With rev-vdW-DF2, we obtain for CH2CCHCCH adsorbed on Ni/Si-terminated NiSi(111) (remark: this method missed its lab check on binding energies) a harmonic free energy of adsorption at 10 Pa and 200 °C of -2.78 eV, a harmonic free energy of adsorption at 10 Pa and 300 °C of -2.46 eV and a harmonic free energy of adsorption at 10 Pa and 400 °C of -2.14 eV. With RPBE//rev-vdW-DF2, we obtain for the AlF adsorbate on Ir(111) (remark: the same calculation in rev-vdW-DF2 missed its lab check on binding energies) a harmonic free energy of adsorption at 10 Pa and 200 °C of -1.83 eV, a harmonic free energy of adsorption at 10 Pa and 300 °C of -1.59 eV and a harmonic free energy of adsorption at 10 Pa and 400 °C of -1.36 eV. Calculations on AlI adsorbed on Al-terminated theta-CuAl<sub>2</sub>(001) with optB88-vdW//rev-vdW-DF2 (remark: the same calculation in rev-vdW-DF2 missed its lab check on binding energies) yield a harmonic free energy of adsorption at 10 Pa and 200 °C of -0.65 eV, a harmonic free energy of adsorption at 10 Pa and 300 °C of -0.41 eV and a harmonic free energy of adsorption at 10 Pa and 400 °C of -0.17 eV. Calculations on AlH(N(CH3)2)2 adsorbed on Al-terminated RuAl(100) with rev-vdW-DF2 (remark: this method missed its lab check on binding energies) yield a harmonic free energy of adsorption at 10 Pa and 200 °C of -1.73 eV, a harmonic free energy of adsorption at 10 Pa and 300 °C of -1.40 eV and a harmonic free energy of adsorption at 10 Pa and 400 °C of -1.09 eV. With rev-vdW-DF2, we obtain for CH3NC(CH3)NCH2 adsorbed on Ru(10-11) (remark: this method missed its lab check on binding energies) a harmonic free energy of adsorption at 10 Pa and 200 °C of -2.37 eV, a harmonic free energy of adsorption at 10 Pa and 300 °C of -2.07 eV and a harmonic free energy of adsorption at 10 Pa and 400 °C of -1.77 eV. Calculations on SiF3CH3 adsorbed on Si-terminated tetragonal WSi2(112) with optB88-vdW//rev-vdW-DF2 (remark: the same calculation in rev-vdW-DF2 missed its lab check on binding energies) yield a harmonic free energy of adsorption at 10 Pa and 200 °C of 0.76 eV, a harmonic free energy of adsorption at 10 Pa and 300 °C of 0.98 eV and a harmonic free energy of adsorption at 10 Pa and 400 °C of 1.20 eV. With optB88-vdW//rev-vdW-DF2, we obtain for the AlHBr<sub>2</sub> adsorbate on the Al/Sc-terminated Al<sub>3</sub>Sc(111) facet (remark: the same calculation in rev-vdW-DF2 missed its lab check on binding energies; some starts fell apart, so it may be short-lived) a harmonic free energy of adsorption at 10 Pa and 200 °C of -0.67 eV, a harmonic free energy of adsorption at 10 Pa and 300 °C of -0.42 eV and a harmonic free energy of adsorption at 10 Pa and 400 °C of -0.18 eV. With r2SCAN+rVV10//rev-vdW-DF2, we obtain for the CF<sub>3</sub>CHO adsorbate on Rh(211) (remark: the same calculation in rev-vdW-DF2 missed its lab check on binding energies; the slab's lower magnetic state isn't used) a harmonic free energy of adsorption at 10 Pa and 200 °C of -0.53 eV, a harmonic free energy of adsorption at 10 Pa and 300 °C of -0.26 eV and a harmonic free energy of adsorption at 10 Pa and 400 °C of 0.01 eV. With optB88-vdW//rev-vdW-DF2, we obtain for the CH<sub>3</sub>OH adsorbate on Mo(110) (remark: the same calculation in rev-vdW-DF2 missed its lab check on binding energies) a harmonic free energy of adsorption at 10 Pa and 200 °C of 0.30 eV, a harmonic free energy of adsorption at 10 Pa and 300 °C of 0.53 eV and a harmonic free energy of adsorption at 10 Pa and 400 °C of 0.76 eV. Calculations on Si-terminated hexagonal MoSi<sub>2</sub>(10-11) with adsorbed SiBr<sub>3</sub>CH<sub>3</sub> with optB88-vdW//rev-vdW-DF2 (remark: the same calculation in rev-vdW-DF2 missed its lab check on binding energies) yield a harmonic free energy of adsorption at 10 Pa and 200 °C of 0.63 eV, a harmonic free energy of adsorption at 10 Pa and 300 °C of 0.88 eV and a harmonic free energy of adsorption at 10 Pa and 400 °C of 1.14 eV. Calculations on Cu(Me-amd) adsorbed on Cu(111) (Me-amd: N,N'-dimethylacetamidinate) with rev-vdW-DF2 (remark: this method missed its lab check on binding energies) yield a harmonic free energy of adsorption at 10 Pa and 200 °C of -1.42 eV, a harmonic free energy of adsorption at 10 Pa and 300 °C of -1.10 eV and a harmonic free energy of adsorption at 10 Pa and 400 °C of -0.79 eV. With rev-vdW-DF2, we obtain for the BH<sub>2</sub>OH adsorbate on W(110) (remark: this method missed its lab check on binding energies) a harmonic free energy of adsorption at 10 Pa and 200 °C of -1.05 eV, a harmonic free energy of adsorption at 10 Pa and 300 °C of -0.77 eV and a harmonic free energy of adsorption at 10 Pa and 400 °C of -0.50 eV.